DFT results

r2SCAN predicts that tetragonal Co1 Ru4 Zr5 [P4/mmm] has an optical dielectric constant (real part, 633 nm) of 5.7 and an imaginary dielectric function ε2(633 nm) of 23. r2SCAN gives orthorhombic Cu1 Y2 Zn2 [Immm] an optical dielectric constant (real part, 633 nm) of -11 and an imaginary dielectric function ε2(633 nm) of 16. r2SCAN gives trigonal Nb1 Ta4 Ti1 [P-3m1] an optical dielectric constant (real part, 633 nm) of -5.3 and an imaginary dielectric function ε2(633 nm) of 8.0. r2SCAN gives Y6PdSe3S2 [C2/m] an optical dielectric constant (real part, 633 nm) of -4.3 and an imaginary dielectric function ε2(633 nm) of 6.0.